With r2SCAN, we obtain for NaSr₃AlSb₂Se₂ (space group P2/m) a density ρ of 4.30 g cm⁻³, an energy above the convex hull of competing phases of 44 meV atom⁻¹ and an E_coh per atom of 3.68 eV atom⁻¹.
With r2SCAN, we obtain for Rb2VSe3 (space group C2/m) a density ρ of 3.71 g cm⁻³, an energy above the convex hull of competing phases of 2 meV atom⁻¹ and an E_coh per atom of 3.55 eV atom⁻¹.